Computed values

[AK13] FeO₃Tl (space group R3̄), [11̄00]–[112̄0] shear strain: +2.25%: net moment = 0.0 μB/atom
[DFT-PBEsol] Co₄NiPt₃ (space group Cm), using the Co₄PdPt₃ cell parameters: net moment = 1.2 μB/atom
[DFT (LDA)] manganese ditelluride (space group R3̄m): net moment = 0.9 μB/atom
[BEEF-vdW] HoSH (space group P-6m2): net moment = 1.3 μB/atom